First-principles data

SrZnAl (P-6m2) | r2SCAN | interband ε2 (0.5 eV): 14 | interband ε2 (0.75 eV): 41 | interband ε2 (1 eV): 32 | interband ε2 (1.25 eV): 18 | interband ε2 (1.5 eV): 20 | interband ε2 (2 eV): 6.3
Ti2FeCo3 (P-3m1) | r2SCAN | interband ε2 (0.5 eV): 55 | interband ε2 (0.75 eV): 29 | interband ε2 (1 eV): 16 | interband ε2 (1.25 eV): 13 | interband ε2 (1.5 eV): 18 | interband ε2 (2 eV): 26
Fe6IrSi (P4/mmm) | r2SCAN | interband ε2 (0.5 eV): 68 | interband ε2 (0.75 eV): 44 | interband ε2 (1 eV): 39 | interband ε2 (1.25 eV): 37 | interband ε2 (1.5 eV): 29 | interband ε2 (2 eV): 22
Ca3Rh2Cu (P4/mmm) | r2SCAN | interband ε2 (3 eV): 4.7 | interband ε2 (5 eV): 6.5